Calculated properties

At the HSE level, V$_{4}$GaGe (space group P4/mmm, #123) (remark: doubtful: it includes the strain energy of another functional's geometry) shows a formation energy of -0.35 eV per atom.
At the PET-MAD-S 1.6 (machine-learned potential) level, a 2D form of Ge$_{8}$SeS$_{3}$Te$_{4}$ (remark: doubtful: it relaxed to a cell whose proportions differ from the given one's by over 8%) shows a formation energy of -0.05 eV per atom.
At the MS2 level, CsKSr2STe2 (space group Cm) (remark: doubtful: it includes the strain energy of another functional's geometry) shows a formation energy of -1.49 eV per atom.
According to GGA-PBEsol, C-type Y$_{2}$O$_{3}$ has a formation energy of -3.66 eV per atom. As measured, it has a formation enthalpy of -1905 kJ/mol, or -3.949 eV/atom (C-type).
At the r2SCAN+rVV10 level, Hf$_{3}$Ni$_{4}$Ge$_{2}$Si$_{2}$ (space group Immm, #71) shows a formation energy of -0.83 eV per atom.
At the WC level, Mn2FePtNi4 (space group Cmmm) (remark: doubtful: it includes the strain energy of another functional's geometry) shows a formation energy of -0.07 eV per atom.
At the SOGGA level, Y$_{2}$TaNb$_{3}$Ge$_{4}$ (space group C222, #21) (remark: doubtful: it includes the strain energy of another functional's geometry) shows a formation energy of -0.66 eV per atom.
At the AM05 level, UWB$_{4}$ (space group Cmmm, #65) (remark: doubtful: it includes the strain energy of another functional's geometry) shows a formation energy of -0.53 eV per atom.
According to r²SCAN, Rb$_{2}$AgCoCl$_{6}$ (space group P$\bar{3}$m1, #164) has a formation energy of -1.38 eV per atom.
At the HSE level, Zr$_{2}$FePtSb$_{2}$ (space group I$\bar{4}$2d, #122) shows a formation energy of -0.77 eV per atom.
According to GGA-PBEsol, ZrPt8 (space group I4/mmm) has a formation energy of -0.51 eV per atom.
At the r2SCAN+D3(BJ)-ATM level, CaBi$_{2}$O$_{4}$ (space group C2/m, #12) shows a formation energy of -1.88 eV per atom.